Formula & Symmetry & Case & Functional & Remark & Result \\
\hline
Mg$_{3}$SbAsP$_{4}$ & #215 & - & GGA-PBEsol & - & cell volume per atom 23.8 Å^3/atom \\
TiNbO4 & I-4m2 & (100) surface, 3.9 Å film & revPBE & doubtful: it includes the strain energy of another functional's geometry & specific surface energy 0.41 J m-2 \\